Computed values

Calculations on tetragonal PdPt6In (P4/mmm, No. 123) with r²SCAN yield a mean Bader effective charge QB of Pd of 0.17 e, a mean Bader effective charge QB of Pt of -0.22 e and a mean Bader effective charge QB of In of 1.17 e.
With r²SCAN, we obtain for tetragonal Sc5GaS4 (I4/m, No. 87) a mean Bader effective charge QB of Sc of 1.62 e, a mean Bader effective charge QB of Ga of -1.84 e and a mean Bader effective charge QB of S of -1.56 e.
Calculations on orthorhombic TmCoSi2 (Cmcm, No. 63) with r²SCAN yield a mean Bader effective charge QB of Tm of 1.64 e, a mean Bader effective charge QB of Co of -1.10 e and a mean Bader effective charge QB of Si of -0.27 e.
Calculations on monoclinic lanthanum metaphosphate (Cc, No. 9) with r²SCAN yield a mean Bader effective charge QB of La of 2.38 e, a mean Bader effective charge QB of P of 3.89 e and a mean Bader effective charge QB of O of -1.56 e.
Calculations on triclinic C34H8Cu4F20 (P-1, No. 2) with r²SCAN+rVV10 yield a mean Bader effective charge QB of Cu of 0.48 e, a mean Bader effective charge QB of C of 0.32 e, a mean Bader effective charge QB of H of 0.08 e and a mean Bader effective charge QB of F of -0.67 e.
Calculations on hexagonal GdMgIn (P-62m, No. 189) with r²SCAN yield a mean Bader effective charge QB of Gd of 1.33 e, a mean Bader effective charge QB of Mg of 1.33 e and a mean Bader effective charge QB of In of -2.66 e.
Calculations on monoclinic Mg5CrSe6 (C2/m, No. 12) with r²SCAN yield a mean Bader effective charge QB of Mg of 1.69 e, a mean Bader effective charge QB of Cr of 1.17 e and a mean Bader effective charge QB of Se of -1.60 e.
Calculations on tetragonal PZT 50/50 (P4mm, No. 99) with r²SCAN yield a mean Bader effective charge QB of Pb of 1.41 e, a mean Bader effective charge QB of Zr of 2.62 e, a mean Bader effective charge QB of Ti of 2.31 e and a mean Bader effective charge QB of O of -1.29 e.
Calculations on cubic Rh2AgSn (Fm-3m, No. 225) with r²SCAN yield a mean Bader effective charge QB of Rh of -0.41 e, a mean Bader effective charge QB of Ag of 0.04 e and a mean Bader effective charge QB of Sn of 0.77 e.
With r²SCAN+rVV10, we obtain for trigonal BaMnP2Se8 (P-3, No. 147) a mean Bader effective charge QB of Ba of 1.50 e, a mean Bader effective charge QB of Mn of 1.14 e, a mean Bader effective charge QB of P of 0.48 e and a mean Bader effective charge QB of Se of -0.45 e.
Calculations on monoclinic YScI6 (C2, No. 5) with r²SCAN+rVV10 yield a mean Bader effective charge QB of Y of 1.97 e, a mean Bader effective charge QB of Sc of 1.81 e and a mean Bader effective charge QB of I of -0.63 e.
Calculations on monoclinic CoGa2Br6Cl2 (C2/m, No. 12) with r²SCAN+U+rVV10 yield a mean Bader effective charge QB of Co of 1.19 e, a mean Bader effective charge QB of Ga of 1.46 e, a mean Bader effective charge QB of Br of -0.48 e and a mean Bader effective charge QB of Cl of -0.61 e.
Calculations on Sr5CaAs4 (Immm) with r²SCAN+rVV10 yield a mean Bader effective charge QB of Sr of 1.38 e, a mean Bader effective charge QB of Ca of 1.46 e and a mean Bader effective charge QB of As of -2.09 e.
Calculations on triclinic C10H10N4PtS4 (P-1, No. 2) with r²SCAN+rVV10 yield a mean Bader effective charge QB of Pt of 0.32 e, a mean Bader effective charge QB of C of 0.37 e, a mean Bader effective charge QB of N of -1.28 e, a mean Bader effective charge QB of H of 0.08 e and a mean Bader effective charge QB of S of 0.09 e.
Calculations on trigonal Cs3H2I (P-3m1, No. 164) with r²SCAN+rVV10 yield a mean Bader effective charge QB of Cs of 0.78 e, a mean Bader effective charge QB of H of -0.77 e and a mean Bader effective charge QB of I of -0.80 e.
Calculations on Ca3LaV4O12 (Pm) with r²SCAN+U yield a mean Bader effective charge QB of Ca of 1.61 e, a mean Bader effective charge QB of La of 2.14 e, a mean Bader effective charge QB of V of 2.14 e and a mean Bader effective charge QB of O of -1.30 e.
With r²SCAN, we obtain for La2Rh3Al9 (C2/c) a mean Bader effective charge QB of La of 1.23 e, a mean Bader effective charge QB of Rh of -3.70 e and a mean Bader effective charge QB of Al of 0.96 e.
With r²SCAN, we obtain for Y2Pd14B5 (I41/amd) a mean Bader effective charge QB of Y of 1.82 e, a mean Bader effective charge QB of Pd of -0.29 e and a mean Bader effective charge QB of B of 0.08 e.
Calculations on trigonal CaY3Pt8 (P3m1, No. 156) with r²SCAN yield a mean Bader effective charge QB of Ca of 1.38 e, a mean Bader effective charge QB of Y of 1.78 e and a mean Bader effective charge QB of Pt of -0.84 e.
With r²SCAN+rVV10, we obtain for triclinic C12H8F2N2O2 (P-1, No. 2) a mean Bader effective charge QB of C of 0.40 e, a mean Bader effective charge QB of H of 0.21 e, a mean Bader effective charge QB of O of -1.24 e, a mean Bader effective charge QB of N of -1.32 e and a mean Bader effective charge QB of F of -0.68 e.
Calculations on SrAc2PtO6 (P21/c) with r²SCAN yield a mean Bader effective charge QB of Sr of 1.55 e, a mean Bader effective charge QB of Pt of 1.56 e, a mean Bader effective charge QB of Ac of 2.26 e and a mean Bader effective charge QB of O of -1.27 e.
Calculations on C12H9AuCl3N3 (P-1) with r²SCAN+rVV10 yield a mean Bader effective charge QB of Au of 0.82 e, a mean Bader effective charge QB of C of 0.30 e, a mean Bader effective charge QB of N of -1.34 e, a mean Bader effective charge QB of H of 0.11 e and a mean Bader effective charge QB of Cl of -0.46 e.
Calculations on orthorhombic Zr5NbMn6 (Immm, No. 71) with r²SCAN yield a mean Bader effective charge QB of Zr of 0.94 e, a mean Bader effective charge QB of Nb of 0.10 e and a mean Bader effective charge QB of Mn of -0.80 e.
With r²SCAN+U, we obtain for CuCr(PO4)2 (P21/m) a mean Bader effective charge QB of Cu of 1.36 e, a mean Bader effective charge QB of Cr of 2.14 e, a mean Bader effective charge QB of P of 3.87 e and a mean Bader effective charge QB of O of -1.41 e.
Calculations on tetragonal La4Rh3Bi8 (P-4m2, No. 115) with r²SCAN+rVV10 yield a mean Bader effective charge QB of La of 1.49 e, a mean Bader effective charge QB of Rh of -0.77 e and a mean Bader effective charge QB of Bi of -0.46 e.
Calculations on FeTiTe (F-43m) with r²SCAN yield a mean Bader effective charge QB of Fe of -0.65 e, a mean Bader effective charge QB of Ti of 1.29 e and a mean Bader effective charge QB of Te of -0.64 e.
With r²SCAN, we obtain for M'-type terbium tantalate a mean Bader effective charge QB of Tb of 2.26 e, a mean Bader effective charge QB of Ta of 2.97 e and a mean Bader effective charge QB of O of -1.31 e.
Calculations on orthorhombic MnZn5 (Cmmm, No. 65) with r²SCAN yield a mean Bader effective charge QB of Mn of 0.44 e and a mean Bader effective charge QB of Zn of -0.09 e.
With r²SCAN, we obtain for Rb3Sr2PaO6 (C2/m) a mean Bader effective charge QB of Rb of 0.81 e, a mean Bader effective charge QB of Sr of 1.57 e, a mean Bader effective charge QB of Pa of 2.83 e and a mean Bader effective charge QB of O of -1.40 e.
With r²SCAN, we obtain for monoclinic Y5Sc (Cm, No. 8) a mean Bader effective charge QB of Y of 0.17 e and a mean Bader effective charge QB of Sc of -0.36 e.
Calculations on tetragonal BaRuInP (P4/nmm, No. 129) with r²SCAN+rVV10 yield a mean Bader effective charge QB of Ba of 1.23 e, a mean Bader effective charge QB of Ru of -0.15 e, a mean Bader effective charge QB of In of -0.40 e and a mean Bader effective charge QB of P of -0.68 e.
With r²SCAN, we obtain for tetragonal TaMn2FeC (P4/mmm, No. 123) a mean Bader effective charge QB of Ta of 1.04 e, a mean Bader effective charge QB of Mn of 0.19 e, a mean Bader effective charge QB of Fe of 0.06 e and a mean Bader effective charge QB of C of -1.48 e.